Computed values

dissociative attachment (e + NbCl → Nb⁻ + Cl, gas phase); r2SCAN-D4//ωB97X-D3(BJ) (remark: not checked against measurements; an atom's spin-orbit lowering may be too small); thermochemical threshold at 0 K: 4.04 eV
one Cd adatom on free-standing monolayer h-BN with a four-atom hole (one N and its three neighbours) whose 6 rim atoms each carry one H; RPBE on r2SCAN+rVV10 geometries (remark: the same calculation in r2SCAN+rVV10 missed its lab check); binding energy at the most stable site, relative to the free atom (positive = bound): -0.13 eV; ETS (through-sheet penetration, free atom = 0): 2.62 eV; lowest-energy-site energy with respect to an adatom on the pristine monolayer: 0.01 eV; saddle-point energy for permeation through the sheet, relative to an adatom on the pristine sheet: 2.50 eV
clean ruthenium (0001) surface, reaction MoO2Cl2 → MoO2Cl* + Cl* at a full inhibitor layer of acetic acid (bound by AcOH → C2H3O2* + ½ H2; 7.6 per nm²), less one molecule per cell,, simulation cell cross-section 1.57 nm²; rev-vdW-DF2//r2SCAN+rVV10 (remark: not checked against measurements; from a constrained structure, not a true saddle; the top may be a constrained point on the way into the layer); TS energy relative to separated reactants: -0.33 eV
unsupported (100) nanosheet comprising 6 cationic layers of orthorhombic Pbcn-HfO2, indexed with a = 4.9 Å, b = 5.7 Å, c = 5.2 Å, clean slab biaxially strained by +3%; r2SCAN+rVV10 (remark: not checked against measurements); mean cation Bader charge QB in cation layer 1 from the surface, averaged over the upper and lower faces: 2.54 e; mean cation Bader charge QB in cation layer 2 from the surface, averaged over the upper and lower faces: 2.66 e; mean cation Bader charge QB in cation layer 3 from the surface, averaged over the upper and lower faces: 2.67 e
amorphous SiO2 bearing 2.1 trimethylsiloxy groups and 2.1 OH groups per nm², etch step (*O)3Si(OH) + HF(g) → (*O)3SiF + H2O(g) (HF replacing OH), initial d(Si-O) = 1.60, 1.61, 1.62, 1.65 Å at the reacting Si, 1.62 Å bond broken, cell area 1.45 nm²; RPBE//r2SCAN+rVV10 (remark: not checked against measurements; one patch of a glass that a learned potential made; one site of one small amorphous model); E_ads = E(surface + reactant) − E(surface) − E(reactant): -0.16 eV; reaction energy ΔEr (free reactants → free products): -0.23 eV; ΔE_rxn from isolated reactants to adsorbed products (before desorption): -0.40 eV; E_des of the gaseous product: 0.17 eV
reduced-density amorphous InGaZnO4 (ρ = 5.53 g cm⁻³), interstitial H (charge 0; as H on metal; nearest metals Zn at 1.8 Å, In at 2.2 Å, In at 3.0 Å, Zn at 3.1 Å and Zn at 3.3 Å); r2SCAN meta-GGA (remark: not checked against measurements; a learned potential made the glass; the structure isn't a minimum in HSE06; this form is never the stable one in HSE06); RMS field spread σB of the whole In, Ga and H EPR hyperfine pattern about its center of gravity: 25.2 mT; standard deviation σ of the entire In, Ga and H hyperfine pattern in ESR after removing the nucleus with the largest contribution: 18.8 mT; effective fraction of the ~170-atom cell over which the spin is delocalised (participation ratio): 0.028
YRh2Ge2 in I4/mmm, r2SCAN structure; LAK + Boltzmann transport with a constant mean free path (remark: not checked against measurements); relative resistivity change in a transverse magnetic field (orbital effect, averaged over three axes, B times mean free path of 100 T nm): 0.64 %; relative resistivity change in a transverse magnetic field (orbital effect, averaged over three axes, B times mean free path of 1000 T nm): 19 %; orbital magnetoresistance with field parallel to current (average of three axes, B times mean free path = 100 T nm): 0.26 %; orbital magnetoresistance with field parallel to current (average of three axes, B times mean free path = 1000 T nm): 10 %
perovskite CaTiO3:La,Al (1 La_Ca + 1 Al_Ti per 8 f.u.), single-domain crystal at 0 K modeled by one zero-stress SQS, strain held fixed, space group P1, pseudocubic lattice constants a ≤ b ≤ c; DFT-LDA (remark: the same calculation in r2SCAN+rVV10 missed its lab check; r2SCAN+rVV10 overestimates undoped CaTiO3's permittivity); effective dielectric constant along the b axis over a ±1 MV/cm field range: 111; induced polarisation along the b axis at 1 MV/cm, in the stiffer sense: 9.59 μC/cm2; energy-storage density W at E = 1 MV/cm (E ∥ b, stiffer polarity): 4.20 J/cm³; induced polarization ΔP at E = 1 MV/cm in the more polarizable sense of b: 9.89 μC/cm2; energy stored per unit volume in a 1 MV/cm field along the softer of the ±b directions: 4.42 J/cm³
gaseous C16H41N3Si3 (SMILES CC(C)N=C(N(C(C)C)[Si](C)(C)C)N([Si](C)(C)C)[Si](C)(C)C), from the crystal with space group P-1, 2 formula units per primitive cell; rev-vdW-DF2; total dipole moment μ_tot: 2.20 D; mean r(Si–N): 1.783 angstrom; mean r(Si–C): 1.883 angstrom
dissociative attachment process e + CHBrI → Br + CHI⁻ in the gas phase; ωB97M-V//ωB97X-D3(BJ) (remark: not checked against measurements); thermochemical threshold at 0 K: 1.30 eV
zero-bias MIM junction of FE Hf0.5Zr0.5O2(111) (Pca2_1) with Ru(0001) on both sides, 6 cation planes thick, ordered alloy, hcp Ru strained to fit the film, abrupt single-domain model, polarization counted from cubic fluorite, with Y in place of all the outermost cations and 1/2 O removed for each outermost cation at its top interface, polarized toward the top interface, at the interface that the polarization points away from; r2SCAN+rVV10 (remark: not checked against measurements); 2D density of O(film)···Ru(electrode) close contacts: 11.0 per nm²; minimum O(film)–Ru(electrode) interatomic distance d_min: 1.98 angstrom; average O(film)–Ru(electrode) contact distance: 2.18 angstrom; 2D density of Zr(film)···Ru(electrode) close contacts: 17.7 per nm²; minimum Zr(film)–Ru(electrode) interatomic distance d_min: 2.96 angstrom; average Zr(film)–Ru(electrode) contact distance: 3.44 angstrom
O vacancy with added N near the amorphous Al2O3/amorphous InGaZnO4 interface, within non-crystalline Al2O3, 1.2 Å from interface no. 1; r2SCAN meta-GGA (remark: one site in one model; a metastable level in HSE06; the glass itself may hold the carrier; includes a wider rearrangement of the stack; the same calculation in HSE06 missed its lab check); Fermi level above the amorphous InGaZnO4 VBM at which charge states +3 and +2 have equal formation energy: 0.34 eV
O vacancy near the interface of amorphous SiO2 on monolayer MoS2, 2.5 Å into the amorphous SiO2 from interface 1, total charge 0, reaction: among the atoms of Si-Si + a free H atom, a step that breaks S-H and Si-Si and forms Si-O and Si-H; HSE06+D3(BJ) (remark: one path at one site in one model; a more direct path may be much lower; may include a change elsewhere in the stack; more than one step, with one saddle converged; not checked against measurements); energy of the transition state relative to the neutral site alone and a free H atom: -0.14 eV
O solute at the Ru(0001)∥bcc-Ta(110) CSL interface, lowest-energy site, 1 solute per 0.76 nm², 6:5 coincidence of surface cells, 19.5° rotation, Ta strained 0.2% and -1.8%; r2SCAN meta-GGA (remark: an idealized interface, with no sites tried inside the Ta); shortest O–Ta interatomic distance involving the solute: 2.02 angstrom; Bader charge of the O solute: -1.39 e; V_Vor(O solute): 11.0 Å³
Al–ligand bond scission on Al-terminated Al3Ta(110) (Al(N(CH3)2)(C2H5)2* → Al(C2H5)2* + N(CH3)2*); harmonic transition-state theory on r2SCAN+rVV10//rev-vdW-DF2 (remark: the same calculation in rev-vdW-DF2 missed its lab check on barriers); log10 of the forward rate coefficient in s⁻¹ at 200 °C: 4.2; log10 of the forward rate coefficient in s⁻¹ at 300 °C: 5.8; log10 of the forward rate coefficient in s⁻¹ at 400 °C: 6.9; common logarithm of the rate constant of the back reaction in s⁻¹ per site, at 300 °C and unit coverages: 8.3; log₁₀ of the surface reaction probability per collision from the gas phase at 300 °C: 0.0
4H-SiC, O substitutional on C next to a Si monovacancy (O(C)–V(Si)), at the h site of C and the k site of Si, spin moment 2 μB in charge state 0 and 1 μB in charge state -1; DD-r2SCAN + one-dimensional multiphonon theory with HSE06 coupling (remark: from an extrapolated curve; other routes probably dominate; such values missed their lab check badly, and real capture can be far faster); σn (direct multiphonon, 300 K, q = 0): 4.1e-21 cm²